Simulation summary

Within HSE06, the (110) surface of radium oxide (RaO) (Fm-3m) (slab thickness = 16.0 Å) is found to have a mean distance to the nearest neighbour of 2.628 Å, a distance between the film's outermost nuclei of 14.20 Å and a shortest distance between two atoms of 2.567 Å.
a (101)-oriented YbPb surface (P4/mmm) (slab thickness = 11.0 Å) was studied in r²SCAN (remark: doubtful), where its mean distance to the nearest neighbour equals 3.338 Å, its distance between the film's outermost nuclei equals 8.573 Å and its shortest distance between two atoms equals 3.327 Å.